Simulation summary

Hf_W defect 4.6 Å below the W(100) surface by rev-vdW-DF2 -> perpendicular height of hafnium measured from the outermost atoms of the clean surface -4.63 Å, Δr(Hf) relative to the lattice site 0.02 Å, nearest Hf–W separation 2.76 Å, net charge on hafnium (Bader partitioning) 1.10 e, maximum relaxation distance of any host atom 0.05 Å
hafnium replacing one host atom in the outermost plane of the molybdenum (110) surface by rev-vdW-DF2 -> perpendicular height of hafnium measured from the outermost atoms of the clean surface 0.26 Å, Δr(Hf) relative to the lattice site 0.26 Å, nearest Hf–Mo separation 2.82 Å, net charge on hafnium (Bader partitioning) 0.90 e, maximum relaxation distance of any host atom 0.09 Å
single Hf-for-Sc substitution 4.9 Å under the mixed Al–Sc termination of Al3Sc(111) by rev-vdW-DF2 -> perpendicular height of hafnium measured from the outermost atoms of the clean surface -4.92 Å, Δr(Hf) relative to the lattice site 0.01 Å, nearest Hf–Al separation 2.89 Å, net charge on hafnium (Bader partitioning) 0.66 e, maximum relaxation distance of any host atom 0.02 Å
substitutional Hf at the Ru site 0.2 Å below the Ru/Si-terminated (110) surface of CsCl-type RuSi by rev-vdW-DF2 -> perpendicular height of hafnium measured from the outermost atoms of the clean surface 0.15 Å, Δr(Hf) relative to the lattice site 0.32 Å, nearest Hf–Si separation 2.73 Å, nearest Hf–Ru separation 2.92 Å, net charge on hafnium (Bader partitioning) 1.36 e, maximum relaxation distance of any host atom 0.33 Å